| crystal | symmetry | system | functional | remark | surface energy [J/m²] |
|---|---|---|---|---|---|
| Bi$_{3}$Ni$_{3}$O$_{11}$ | Pn$\bar{3}$ | (1 1 0) face | r2SCAN | - | 1.1 |
| RbAg(NO$_{3}$)F | Pnn2 | (1 0 0) face | r2SCAN | - | 0.3 |
| SnTcO$_{4}$ | I4$_{1}$md | (2 1 1) face | r2SCAN | may be polar | 1.6 |
| Co$_{3}$Si | P6$_{3}$/mmc | (0001) face | r2SCAN | - | 1.7 |
| KIn$_{3}$ | I$\bar{4}$m2 | (0 0 1) face | r2SCAN | may be polar | 0.4 |
| Ta$_{4}$C$_{3}$ | P4$_{1}$22 | (2 1 0) face | r2SCAN | - | 2.7 |
| Li5GaS4 | P3121 | (0001) surface, another cut | r2SCAN | - | 0.3 |
| Cs2AuBi | Cmme | (201) surface | r2SCAN | - | 0.2 |